First-principles data

formula; symmetry; functional; bulk modulus [GPa]
ordered MgSe0.5Te0.5; P3m1, No. 156; r2SCAN meta-GGA; 43
RuCuAl4; R-3m, No. 166; PET-MAD-S 1.6 (machine-learned potential); 113
ZrPtGe; P6_3mc, No. 186; HSE06 hybrid DFT; 156
HgAt2; P42/nmc; DFT-LDA; 19